F in place of one Si atom in the top plane of the Si-terminated PtSi(011) surface, axes b < a < c, F relaxes off the site / rev-vdW-DF2 (remark: metastable, as the impurity lies over 1 eV lower away from the site) / vertical position of F above the clean surface's outermost atoms: 0.66 angstrom / F offset from the lattice site: 1.79 angstrom / closest fluorine–platinum contact distance: 2.14 angstrom / Bader charge on F: -0.63 e / largest atomic displacement in the host lattice: 0.29 angstrom
hexagonal GaN, N self-interstitial adjacent to B substituting for Ga, charge 0, spin 1/2, about Cs symmetry, nucleus: Ga with 5 N at 1.98 to 2.17 Å, 2.17 Å from the atom with the most spin / DD-PBE0 on HSE06 geometries (remark: the isotropic part lacks core polarization) / gallium-69 contact hyperfine constant: -21.9 MHz / anisotropic part (A∥ − a_iso)/2 of the ⁶⁹Ga hyperfine interaction: -1.12 MHz
substitutional hydrogen on an oxygen site, H_O, in amorphous indium gallium zinc oxide (In:Ga:Zn = 5:1:3), site average / HSE06 (relaxed in HSE06) + transition-state theory with r2SCAN prefactors (remark: a learned potential made the glass; not checked against measurements; in r2SCAN it would probably ionise first at some sites) / log10 k_hop(100 °C) in s⁻¹, minimum-Ea transfer of H from a metal cation to a lattice oxygen giving OH, charge state +1: -3.2 / log10 k_hop(250 °C) in s⁻¹, minimum-Ea transfer of H from a metal cation to a lattice oxygen giving OH, charge state +1: 1.4 / log10 k_hop(400 °C) in s⁻¹, minimum-Ea transfer of H from a metal cation to a lattice oxygen giving OH, charge state +1: 4.1
clean Ru(0001), Cl atom (in C10H10ClHf; bonded to Hf, and to Ru of the surface) of reacted HfCp2Cl2 (split into C10H10ClHf (on Ru) and Cl (on Ru)), surface coverage 0.99 nm⁻² / r2SCAN ΔSCF on r2SCAN+rVV10 geometries (remark: not checked against measurements; other products may be lower) / core-level Cl 2p3/2 binding-energy shift (relative to Cl bonded to Hf in gaseous HfCp2Cl2, after adding the adsorbate-free surface's work function): -0.15 eV / initial-state part of the Cl 2p3/2 shift (relative to Cl bonded to Hf in gaseous HfCp2Cl2, after adding the adsorbate-free surface's work function): 2.33 eV / final-state (screening) part of the Cl 2p3/2 shift (relative to Cl bonded to Hf in gaseous HfCp2Cl2, after adding the adsorbate-free surface's work function): -2.48 eV
unimolecular decomposition of BH(OH)(g) to B(OH)(g) and H(g) / CCSD(T)//ωB97X-D3(BJ) (remark: not checked against measurements) / bond dissociation energy D_0: 2.26 eV
SiMe4 adsorbed on Ge(100)-(2×1), with one H on each dimer atom, coverage 0.78 × 10¹⁴ cm⁻², molecular state / r2SCAN+rVV10 / slab deformation energy: 0.00 eV / ΔE_def of the adsorbate: 0.00 eV / interaction energy (E_int) of the distorted fragments, adsorbate and surface: -0.29 eV / nonlocal correlation contribution to the adsorption energy (dispersion): -0.25 eV
polar orthorhombic (Pca21) ZrO2 with Sr on 9.38% of the cation sites and compensating vacancies on 4.69% of the O sites, stress-free, one quasi-random Zr29Sr3O61 cell / r2SCAN+rVV10 / volume per cation: 34.89 Å3 / average polar distortion amplitude per anion, measured from the fluorite positions: 0.223 angstrom
bare Ag(111), ordered monolayer of the carboxylic acid C13H26O2 (R-COOH → RCOO* + ½ H2, R = dodecyl), 3.97 molecules per nm², 2 per cell / r2SCAN+rVV10 on rev-vdW-DF2 geometries (remark: not checked against measurements) / SAM formation energy per molecule vs the unfunctionalized surface and gas-phase precursor (negative if exothermic): -1.39 eV / work function of the surface without the monolayer: 4.55 eV
monoclinic HfO2 (P21/c), Ru on Hf's site, charge +1, spin 3/2, about C1 symmetry, nucleus: O with 3 Hf at 2.06 to 2.12 Å, 2.76 Å from the atom with the most spin / PBEsol on HSE06 geometries / ¹⁷O Fermi contact term: -2.73 MHz / anisotropic ¹⁷O hyperfine coupling constant b (A∥ = a + 2b): -2.20 MHz / ¹⁷O nuclear quadrupole coupling e²Qq/h: 1.45 MHz / spin density integrated over the atom's Voronoi cell: 0.041 electrons
monoclinic ordered In0.125Al0.875N (#8), C substituting for Al, alloy with ordered site occupancy, 4b crystallographic site with 4 adjacent nitrogen atoms, 1.89 Å away on average / DD-RSH-CAM (remark: this method missed its lab check on levels) / ZPL energy for hole capture by the 0 charge state: 3.95 eV / lattice relaxation energy for hole capture by the 0 charge state: 0.83 eV / ⟨ħω⟩ (h⁺ capture, initial q = 0): 100 meV / HR factor S, lower limit (h⁺ capture, charge state 0): 8.3 / classical barrier for nonradiative hole capture in charge state 0: 2.94 eV / emission maximum assuming radiative hole capture by a center of charge 0: 3.12 eV
3C-GaP, Ru substituting for Ga, total spin moment of 1 μB in the 0 charge state and 2 μB in the -1 charge state / HSE06 (remark: the spin is unsure) / configuration coordinate displacement ΔQ for the 0/-1 transition: 2.15 amu^½ Å / maximum atomic displacement between charge states 0 and -1: 0.11 angstrom
the aqueous cleavage of the Si-Br bond of SiH3-Br by HF, 3 further explicit waters, etchant at 1 mol/L, associative path / ωB97M-V/C-PCM//B3LYP-D4 (remark: this method missed its lab check; no saddle was found, so a constrained structure stands in for it) / ΔG(isolated reactants → transition state 2) for cleavage of the Si–Br bond at 25 °C: 8.9 kJ mol⁻¹
CH3N(CH2)CHCN(CH3)CH3/Co(0001) / rev-vdW-DF2 / shortest interfacial C–Co bond, adsorbate C to surface Co: 1.94 angstrom / shortest interfacial N–Co bond, adsorbate N to surface Co: 1.98 angstrom / longest C–N bond in the adsorbed species: 1.48 angstrom / d_C–C of the adsorbed species: 1.42 angstrom
α-Al2O3 (R-3c), Mo on Al's site, neutral, 3 unpaired electrons, averaged over directions / HSE06 (partly with r2SCAN force constants) + T-matrix and Boltzmann transport (remark: the same calculation in r2SCAN missed its lab check; leaves out scattering by the defect's spin or reorientation) / lattice heat conductivity for 1 × 10¹⁷ defects per cubic centimetre at 300 K: 37.3 W/m-K / lattice thermal conductivity κL (300 K, 1e18 defects/cm³): 37.2 W/m-K / phonon thermal conductivity at 300 K and a defect density of 1 × 10¹⁹ cm⁻³: 36.0 W/m-K / kph (300 K, defect conc. 1e20 cm⁻³): 29.4 W/m-K / κL at 300 K with 1 × 10²¹ defects/cm³: 15.8 W/m-K
the sublimation 1/2 In2(NMe2)4(Me)2(s) → InC5H15N2(g), molecular crystal, space group P21/c, 4 formula units per primitive cell, hypothetical packing copied from the Ga analogue, an ordered model of a disordered crystal / r2SCAN-D4//rev-vdW-DF2 (remark: the same calculation in rev-vdW-DF2 missed its lab check on differences between like compounds; the real compound may be bridged, and far less volatile) / static sublimation energy without vibrational contributions: 153.7 kJ mol⁻¹ / heat of sublimation at 298 K (approximated as static energy − 2RT): 148.7 kJ mol⁻¹
fourth intermediate in the aqueous cleavage of the Si-N bond of SiH(NH2)2-NHSiH3 (a cluster model of hydrogen-rich nitride or polysilazane) by acid hydrolysis with H3O⁺, 3 further explicit waters, etchant at 1 mol/L, associative path; at this point: adduct / ωB97M-V/SMD//B3LYP-D4 / WBI of the Si–N bond to the leaving group: 0.64 / IAO charge on the central Si atom: 1.50 e / IAO charge on the leaving N: -1.16 e
gas-phase ion-pair formation e⁻ + n-C4F9 → n-C3F7⁺ + CF2⁻ + e⁻, parent molecule: nonafluorobutyl radical / ωB97M-V//ωB97X-D3(BJ) (remark: not checked against measurements) / thermochemical threshold Eth(0 K): 11.04 eV
a-In–Ga–Zn–O with cation ratio In:Ga:Zn = 3:1:2, Zn atom (neighbours O at 1.98, 2.00, 2.09 and 2.33 Å; H at 1.67 Å; nearest metal Ga at 2.99 Å; 1.67 Å from the defect) at an O vacancy holding one H (charge -1; as H on metal; the missing O was bonded to 2 In, 1 Ga and 1 Zn; nearest metals Ga at 1.9 Å, Zn at 1.9 Å, In at 2.1 Å, In at 2.3 Å and In at 3.7 Å) / LAK on r2SCAN geometries (remark: such values missed their lab check; a learned potential made the glass; metals trap two of the electrons, and in HSE06 such forms are almost never as stable as charge +1) / ⁶⁷Zn quadrupolar coupling constant C_Q: 20.6 MHz / quadrupolar asymmetry: 0.59
bare TiN(100), reaction [C5HF6O2]* + Ru(tmm)(CO)3 → [C5HF6O2]Ru(tmm)(CO)2* + CO (Ru(tmm)(CO)3 = tricarbonyl(trimethylenemethane)ruthenium) at a full inhibitor layer of hexafluoroacetylacetone (enol) (bound by Hhfac → C5HO2F6* + ½ H2; 2.8 per nm²), less one molecule per cell,, 1.78 nm² cell / rev-vdW-DF2//r2SCAN+rVV10 (remark: not checked against measurements; a structure isn't fully relaxed; from a constrained structure, not a true saddle; its electronic state is in doubt) / transition-state energy relative to the separated reactants: 2.98 eV / activation energy from the adsorbed state: 3.40 eV
C on the Si sublattice at the coincidence-site interface of B20 CoSi(001) and O-terminated α-quartz SiO2(0001), area per solute 1.54 nm², supercell with 8:7 surface cells, rotation angle 0°, in-plane strains in SiO2 of 2.9% and 1.8% / RPBE (remark: not checked against measurements; an idealized interface, with no sites tried inside the SiO2; the partner has distorted; the host has moments that may be an artifact; the interface was relaxed in a higher electronic state; the solute relaxes over 1 Å off that site) / impurity segregation energy at the most favourable site with respect to a substitutional lattice site in bulk CoSi (negative = exothermic): -1.60 eV
fcc Ir(111) roughened by 0.25 monolayer of its own atoms on random lattice sites, mean of 2 samples, 102 Å² surface cell / LAK + Boltzmann transport (remark: the same calculation in r2SCAN missed its lab check) / 1 − p, with p the Fuchs specularity parameter (0 for specular reflection): 0.837 / excess resistivity × film thickness per surface, thick-film limit: 4.95 μΩ cm nm
gas-phase electron-impact dissociative ionization TiI3 + e⁻ → I⁺ + TiI2 + 2e⁻ / r2SCAN-D4//ωB97X-D3(BJ) (remark: not checked against measurements; includes a large, rough spin-orbit shift) / thermochemical threshold Eth(0 K): 13.49 eV
diamond cubic Si, interstitial B atom, charge 0, spin 1/2, about Cs symmetry, nucleus: Si with 4 Si at 2.32 to 2.35 Å, 6.67 Å from the atom with the most spin / r2SCAN on HSE06 geometries (remark: this charge is never the stable one; the isotropic part lacks core polarization) / Si-29 contact hyperfine constant: -18.1 MHz / anisotropic HF interaction constant b for ²⁹Si (defined by A∥ = a + 2b): -1.84 MHz
parallel bilayer InSe with AbbA BccB stacking, 8 GPa pressure applied perpendicular to the layers, first letter is the lowest site, anion sites in capitals / rev-vdW-DF2 (remark: not checked against measurements) / VBM relative to the vacuum level above: -5.548 eV / CB edge position vs. top vacuum level: -4.869 eV